DFT results

PBE0-D3(BJ)//ωB97X-D3(BJ) predicts that the reactant complex of the gas-phase protolysis CuI + CH3CH(CH3)OH → Cu(CH3CH(CH3)O) + HI (multiplicity: singlet) (remark: not checked against measurements) has an enthalpy at 298 K relative to the separated reactants of -117.1 kJ/mol. PW6B95-D3(BJ)//ωB97X-D3(BJ) gives the pre-reaction complex of the gas-phase protolysis MoBr<sub>4</sub> + N<sub>2</sub>H<sub>4</sub> → Mo(NH<sub>2</sub>NH)Br<sub>3</sub> + HBr (S = 1) (remark: not checked against measurements) an enthalpy at 298 K relative to the separated reactants of -107.0 kJ/mol. ωB97M-V//ωB97X-D3(BJ) gives the product complex of the gas-phase protolysis Ir(MeCp)(chd) + HBr → Ir(chd)Br + MeCpH (singlet; MeCpH: 1-methylcyclopentadiene, chd: 1,3-cyclohexadiene) (remark: not checked against measurements) an enthalpy at 298 K relative to the separated reactants of -42.1 kJ/mol. PW6B95-D3(BJ)//ωB97X-D3(BJ) gives an intermediate of the gas-phase ligand exchange RuF5 + SiH2I2 → RuF4I + SiH2FI (quartet, whose only reacting bonds are the old Ru-F and the new Si-F) (remark: not checked against measurements) an enthalpy at 298 K relative to the separated reactants of -97.4 kJ/mol. PW6B95-D3(BJ)//ωB97X-D3(BJ) gives the pre-reaction complex of the gas-phase protolysis AlH(CH<sub>3</sub>)<sub>2</sub> + H<sub>2</sub>O<sub>2</sub> → AlH(CH<sub>3</sub>)(OOH) + CH<sub>4</sub> (multiplicity: singlet) (remark: not checked against measurements) an enthalpy at 298 K relative to the separated reactants of -73.2 kJ/mol. ωB97M-V//ωB97X-D3(BJ) predicts that the gas-phase NiCl<sub>2</sub>···SiH<sub>2</sub>I<sub>2</sub> adduct formed prior to ligand exchange to NiClI and SiH<sub>2</sub>ClI (S = 1) (remark: not checked against measurements) has an enthalpy at 298 K relative to the separated reactants of -52.4 kJ/mol. PW6B95-D3(BJ)//ωB97X-D3(BJ) predicts that an intermediate of the gas-phase ligand exchange Ni(EtCp)2 + AlCl3 → Ni(EtCp)Cl + Al(EtCp)Cl2 (triplet, with both the old and the new bonds) (remark: not checked against measurements) has an enthalpy at 298 K relative to the separated reactants of -67.1 kJ/mol. PBE0-D3(BJ)//ωB97X-D3(BJ) gives the post-reaction complex of the ligand exchange WO2Cl2 + GeH4 → WH(O)2Cl + GeH3Cl in the gas phase (singlet) (remark: not checked against measurements) an enthalpy at 298 K relative to the separated reactants of 41.2 kJ/mol. PBE0-D3(BJ)//ωB97X-D3(BJ) predicts that an intermediate of the gas-phase ligand exchange MoHCp(CO)3 + AlCl3 → MoHCl(CO)3 + AlCpCl2 (singlet, with both the old and the new bonds) (remark: not checked against measurements) has an enthalpy at 298 K relative to the separated reactants of 9.2 kJ/mol. PW6B95-D3(BJ)//ωB97X-D3(BJ) predicts that the product complex of the gas-phase protolysis Rh(EtCp)(chd) + PH3 → Rh(PH2)(chd) + EtCpH (singlet; EtCpH: 1-ethylcyclopentadiene, chd: 1,3-cyclohexadiene) (remark: not checked against measurements) has an enthalpy at 298 K relative to the separated reactants of 42.4 kJ/mol. ωB97M-V//ωB97X-D3(BJ) gives an intermediate of the gas-phase reaction RuCp2 + Si(OCH3)(OSiH3)3 → Ru(CH3O)Cp + Si(OSiH3)3(cyclo[CHCHCHCHCH]) (singlet, with both the old and the new bonds; second reactant: a molecular model of a methoxy group; surface modeled: silica) (remark: not checked against measurements) an enthalpy at 298 K relative to the separated reactants of 206.6 kJ/mol. r2SCAN-D4//ωB97X-D3(BJ) predicts that a reaction intermediate of SnCl<sub>2</sub> + Ga(CH<sub>3</sub>)<sub>3</sub> → Sn(CH<sub>3</sub>)Cl + Ga(CH<sub>3</sub>)<sub>2</sub>Cl (ligand exchange, gas phase) (singlet state, old and new bonds both present) (remark: not checked against measurements) has an enthalpy at 298 K relative to the separated reactants of -58.1 kJ/mol. PBE0-D3(BJ)//ωB97X-D3(BJ) gives the reactant complex (RC) of CrO<sub>2</sub>Cl<sub>2</sub> + HN(CH<sub>3</sub>)<sub>2</sub> → CrO<sub>2</sub>(N(CH<sub>3</sub>)<sub>2</sub>)Cl + HCl, a gas-phase protolysis (multiplicity: singlet) (remark: not checked against measurements) an enthalpy at 298 K relative to the separated reactants of -57.6 kJ/mol. ωB97M-V//ωB97X-D3(BJ) gives the gas-phase Rh(CH<sub>2</sub>CHCH<sub>2</sub>)(CO)<sub>2</sub>···Ga(CH<sub>3</sub>)<sub>3</sub> adduct formed prior to ligand exchange to Rh(CH<sub>3</sub>)(CO)<sub>2</sub> and Ga(CH<sub>2</sub>CHCH<sub>2</sub>)(CH<sub>3</sub>)<sub>2</sub> (multiplicity: singlet) (remark: not checked against measurements) an enthalpy at 298 K relative to the separated reactants of -47.0 kJ/mol. r2SCAN-D4//ωB97X-D3(BJ) gives the gas-phase RuH<sub>2</sub>Cl<sub>2</sub>···SiH<sub>4</sub> adduct formed prior to ligand exchange to RuH<sub>3</sub>Cl and SiH<sub>3</sub>Cl (S = 1) (remark: not checked against measurements) an enthalpy at 298 K relative to the separated reactants of -30.8 kJ/mol. PW6B95-D3(BJ)//ωB97X-D3(BJ) gives the reactant complex of the gas-phase abstraction Cu(iPr-amd) + NH2 → Cu(CH3CH(CH3)NC(CH2)NCH(CH3)CH3) + NH3 (doublet; iPr-amd: N,N'-diisopropylacetamidinate) (remark: not checked against measurements) an enthalpy at 298 K relative to the separated reactants of -235.9 kJ/mol.